{"compound": "Y4Al3GaO12", "space_group": "P-1", "method": "HISS", "V/N [Å³/atom]": 10.2}